We ran r2SCAN+rVV10 on the reaction Ru(EtCp)2 → C14H17Ru* + H* (by C-H scission; Ru(EtCp)2 = bis(ethylcyclopentadienyl)ruthenium) at a full inhibitor layer of 1,2,4-triazole (bound by triazole → C2H3N3*; 3.8 per nm²) on bare Ru(0001) (1.57 nm² cell) (remark: not checked against measurements; the inhibitors move aside, over an unknown barrier) and found that its ΔE$_{r}$ for forming the adsorbed products from the non-interacting reactants is -0.38 eV. When scission of surface-bound CHCOH into surface-bound COH and CH on Rh(111) is calculated with r2SCAN+rVV10//rev-vdW-DF2 (remark: not checked against measurements; the slab's lower magnetic state isn't used), the energy change of the surface reaction, each species adsorbed on its own is -0.67 eV. When the reaction SiMe3(NHSiMe3) → C6H18NSi2* + H* (by C-H scission; SiMe3(NHSiMe3) = hexamethyldisilazane) on bare Mo(110) (1.12 nm² cell) is calculated with optB88-vdW//r2SCAN+rVV10 (remark: not checked against measurements), the reaction energy with the products still adsorbed and the surface annealed, referenced to the separated reactants is -1.89 eV. We ran optB88-vdW//rev-vdW-DF2 on CH$_{3}$N(CH$_{3}$)CH$_{2}$CN(CH)CH$_{3}$(ads) → CH$_{3}$N(CH$_{2}$)CH$_{2}$CN(CH)CH$_{3}$(ads) + H(ads) on CoAl(110) with mixed Al/Co termination (remark: not checked against measurements) and found that its energy change of the surface reaction, each species adsorbed on its own is -0.30 eV. When surface decomposition of WO(OH)* to WO$_{2}$* + H* on the Si termination of tetragonal-phase WSi$_{2}$(112) is calculated with rev-vdW-DF2 (remark: this method puts whole depositions too far uphill; the surface itself rearranges), the energy change of the surface reaction, each species adsorbed on its own is -0.61 eV. We ran optB88-vdW//r2SCAN+rVV10 on the reaction HfCl4 → HfCl3* + Cl* at a full inhibitor layer of bis(dimethylamino)dimethylsilane (bound by SiMe2(NMe2)2 → SiC4H12N* + C2H6N*; 1.3 per nm²) on bare C54-TiSi2(001) (1.57 nm² cell) (remark: not checked against measurements; other bonds change too; the slab has a lower form) and found that its ΔE$_{r}$ for forming the adsorbed products from the non-interacting reactants is -3.04 eV. We ran ωB97M-V//r2SCAN+rVV10 on the reaction [C2H3O2]* + Ru(EtCp)2 → EtCp* + [C2H3O2]Ru(EtCp) (Ru(EtCp)2 = bis(ethylcyclopentadienyl)ruthenium) at a full inhibitor layer of acetic acid (bound by AcOH + OH* → C2H3O2* + H2O; 0.7 per nm²) on methylated a-SiO$_{2}$ slab modeling SiOCH, bearing 2.8 Si-CH$_{3}$ groups and 1.4 OH groups per nm² (1.45 nm² surface unit cell) (remark: not checked against measurements; one patch of a glass that a learned potential made; the slab may have a lower form) and found that its reaction energy between isolated reactants and isolated products is 2.83 eV. We ran RPBE//rev-vdW-DF2 on the dissociation step *AlH$_{2}$(CH$_{3}$) → *AlH$_{2}$ + *CH$_{3}$ on the (111) facet of Al$_{3}$Sc terminated by both Al and Sc (remark: this method puts whole depositions too far uphill) and found that its energy change of the surface reaction, each species adsorbed on its own is 0.37 eV. We ran r2SCAN+rVV10//rev-vdW-DF2 on the reaction TiNCl2* → TiNCl* + Cl* on N/Ti-terminated TiN(100) (remark: this method puts whole depositions too far uphill) and found that its energy change of the surface reaction, each species adsorbed on its own is 1.09 eV. When the reaction Ta(NH2)Cl4* → Ta(NH2)Cl3* + Cl* on N-terminated ε-TaN(10-11) is calculated with rev-vdW-DF2 (remark: this method puts whole depositions too far uphill; a bond is so stretched that an adsorbate may be little more than its pieces), the energy change of the surface reaction, each species adsorbed on its own is -1.28 eV. We ran HSE06-D3(BJ)//r2SCAN+rVV10 on the etch step (*Ge)2GeCl2 → the surface without it + GeCl2(g) (GeCl2 leaving; once the site has reacted with 1 Cl2) on Si0.5Ge0.5(100)-(2×1), with one Cl on each dimer atom (at a site where one Ge atom starts bonded to Cl at 2.14, Cl at 2.25, Ge at 2.43, Ge at 2.53 Å, 1.22 nm² cell) (remark: not checked against measurements; includes the strain of a crowded layer; one random arrangement of the alloy) and found that its ΔE$_{rxn}$ before desorption of the products is 0.59 eV. We ran RPBE//rev-vdW-DF2 on scission of surface-bound CH$_{2}$OH into surface-bound CH$_{2}$ and OH on Ir(211) (remark: not checked against measurements) and found that its energy change of the surface reaction, each species adsorbed on its own is -0.87 eV. We ran RPBE//r2SCAN+rVV10 on the etch step *In + *OH + HF(g) + NH3(g) → *In-F + H2O(g) + NH3(g) (HF turning OH into H2O, with NH3 as the proton's relay, with its F going to In) on amorphous InGaZnO4 with 6.9 OH per nm² (1.16 nm² cell) (remark: not checked against measurements; one patch of a glass that a learned potential made; other bonds change too; the surface is metastable, as it has a lower form) and found that its ΔE (separated reactants → separated products) is -0.24 eV. We ran optB88-vdW//r2SCAN+rVV10 on the reaction [C4H12NSi]* + Ru(tmm)(CO)3 → [C4H12NSi]Ru(tmm)(CO)2* + CO (Ru(tmm)(CO)3 = tricarbonyl(trimethylenemethane)ruthenium) at a full inhibitor layer of bis(dimethylamino)dimethylsilane (bound by SiMe2(NMe2)2 + H* → SiC4H12N* + C2H7N; 1.9 per nm²), less one molecule per cell, on disordered RuO2 layer on Ru(0001), with 3.8 OH per nm² (a model of ruthenium's native oxide) (1.57 nm² cell) (remark: not checked against measurements; its electronic state is in doubt; one patch of a glass that a learned potential made) and found that its ΔE$_{r}$ for forming the adsorbed products from the non-interacting reactants is 0.62 eV. We ran optB88-vdW//r2SCAN+rVV10 on the reaction [C5H7O2]* + Ru(tmm)(CO)3 → [C5H7O2]Ru(tmm)(CO)2* + CO (Ru(tmm)(CO)3 = tricarbonyl(trimethylenemethane)ruthenium) at a full inhibitor layer of acetylacetone (enol) (bound by Hacac + OH* → C5H7O2* + H2O; 2.8 per nm²), less one molecule per cell, on Cu$_{2}$O(100) model of the Cu native oxide, with 5.6 bridging OH sites per nm² (1.43 nm² surface unit cell) (remark: not checked against measurements) and found that its ΔE$_{r}$ for forming the adsorbed products from the non-interacting reactants is 0.83 eV. When the reaction MoO2Cl2 → MoO2Cl* + Cl* at a full inhibitor layer of ethanol (bound by EtOH → C2H5O* + ½ H2; 5.4 per nm²), less one molecule per cell, on clean Co(0001) surface (1.47 nm² surface unit cell) is calculated with optB88-vdW//r2SCAN+rVV10 (remark: not checked against measurements; the reference layer relaxed to a lower form), the ΔE$_{r}$ for forming the adsorbed products from the non-interacting reactants is -1.99 eV.